Crystal; Symmetry; Method; Result
Ag3Au4; I4/mmm; DFT (r2SCAN); "absorption cross section per unit volume of a small sphere in water from 400 to 700 nm 34 μm²/μm³; absorption cross section per unit volume of a small sphere in water from 700 to 1350 nm 1.1 μm²/μm³"
Ti2Zn2Al7; C2/m; DFT (r2SCAN); "zz component of the Ti electric-field-gradient tensor in its principal axis system 2.04 ×10²¹ V/m²; asymmetry parameter of the electric field gradient at Ti 0.74; absolute value of eQV_zz/h at the titanium nucleus 12.2 MHz; highest Ti NQR frequency 2.46 MHz; zz component of the Zn electric-field-gradient tensor in its principal axis system 5.63 ×10²¹ V/m²; asymmetry parameter of the electric field gradient at Zn 0.90"
Li2Mn3SbO8; C2/m; r2SCAN+U; "b-axis hole mass mh,b 1.1 m_e; hole mass 15° off the ab-plane normal 2.1 m_e; mh* (15° from a) 31 m_e"
C10H6N2O4Se2; P21/c; r2SCAN+rVV10; me* 5.40 m_e
Ti5Ru; P63/mmc; DFT (r2SCAN); net magnetization 0.26 μB per atom
CePt5Sb; P-1; DFT (r2SCAN); DOS(EF) (with SOC) 0.65 per eV per atom
YMgPt2; P4/mmm; DFT (r2SCAN); "4d orbital population per Y atom (occupied states) 2.2; occupied Y 4d band center relative to the Fermi level -3.54 eV; 5d orbital population per Pt atom (occupied states) 9.2; occupied Pt 5d band center relative to the Fermi level -3.41 eV"
RbAgF4; I4/mcm; hybrid DFT (HSE06); "calculated Eg^dir 4.10 eV; calculated band gap in the presence of spin-orbit coupling 3.97 eV"
Ag8In2Al; C2/m; DFT (r2SCAN); "3p orbital population per Al atom (occupied states) 2.6; occupied Al 3p band center relative to the Fermi level -3.18 eV"
Fe4Ir2InSi; P-4m2; DFT (r2SCAN); DOS(EF) (with SOC) 0.59 per eV per atom
LiYCuIn; F-43m; DFT (r2SCAN); "plasma energy 1.69 eV; rms Fermi velocity ⟨v_F²⟩^(1/2) 3.52 ×10⁵ m/s; ρ0λ product 62.5 ×10⁻¹⁶ Ω m²"
V6PdAs; Pm-3; DFT (r2SCAN); "spontaneous magnetization 0.31 T; spin polarization ratio at the Fermi level 2 %"
K3GdNb2O8; P-3m1; hybrid DFT (HSE06); calculated Eg^dir 5.89 eV
Au5Sn4Sb; R-3m; hybrid DFT (HSE06); calculated Eg 0.00 eV
WRuPd; Cmcm; DFT (r2SCAN); "plasma energy 4.32 eV; rms Fermi velocity ⟨v_F²⟩^(1/2) 3.75 ×10⁵ m/s; ρ0λ product 10.8 ×10⁻¹⁶ Ω m²; ωp,min 2.87 eV; maximum plasma frequency 5.81 eV; product of resistivity and electron mean free path along the most favourable axis 5.91 ×10⁻¹⁶ Ω m²"
Sc4FeBi; C2/c; DFT (r2SCAN); "resistivity × MFP, worst axis 65.9 ×10⁻¹⁶ Ω m²; current spin polarization -35 %"
Pd3Cu2Au8; P2/m; DFT (r2SCAN); "average Bader volume of Pd 15.3 Å³; average Bader volume of Cu 10.8 Å³; average Bader volume of Au 18.2 Å³"
Ca2YPt2; P4/mbm; DFT (r2SCAN); "absorption cross section per unit volume of a small sphere in water from 400 to 700 nm 21 μm²/μm³; absorption cross section per unit volume of a small sphere in water from 700 to 1350 nm 5.9 μm²/μm³"
AgIn2AsTe2; I-4m2; r2SCAN+rVV10; "11 component of the elastic stiffness tensor in Voigt notation 77.7 GPa; 12 component of the elastic stiffness tensor in Voigt notation 27.6 GPa; 13 component of the elastic stiffness tensor in Voigt notation 41.8 GPa; 33 component of the elastic stiffness tensor in Voigt notation 65.5 GPa; 44 component of the elastic stiffness tensor in Voigt notation 20.9 GPa; 66 component of the elastic stiffness tensor in Voigt notation 10.3 GPa"
C7H11N3O2S; P-1; hybrid DFT (HSE06); "calculated Eg^dir 3.28 eV; calculated band gap in the presence of spin-orbit coupling 3.24 eV"
BaLaCuTe3; Cmcm; r2SCAN+rVV10; "density-of-states mass of conduction electrons 0.62 m_e; conduction band effective density of states Nc at 300 K 1.2e+19 cm^-3; energy difference between the first and second conduction bands 0.34 eV; hole effective mass 0.77 m_e; hole density-of-states effective mass 0.86 m_e; VB effective density of states at 300 K 2e+19 cm^-3"
Sr2Eu(AsO4)2; R-3m; r2SCAN+U; avg. spin mag. moment per Eu (own + induced) 6.99 μ_B
Ga14AlSn; P4/mmm; DFT (r2SCAN); "imaginary part of the dielectric constant due to interband transitions at 0.5 eV 138; imaginary part of the dielectric constant due to interband transitions at 0.75 eV 59; imaginary part of the dielectric constant due to interband transitions at 1 eV 62; imaginary part of the dielectric constant due to interband transitions at 1.25 eV 53; imaginary part of the dielectric constant due to interband transitions at 1.5 eV 52; imaginary part of the dielectric constant due to interband transitions at 2 eV 17"
SrCuBiSb; P4/nmm; r2SCAN+rVV10; "zz component of the Sb electric-field-gradient tensor in its principal axis system 6.92 ×10²¹ V/m²; asymmetry parameter of the electric field gradient at Sb 0.00; absolute value of eQV_zz/h at the antimony nucleus 90.8 MHz; highest Sb NQR frequency 27.3 MHz"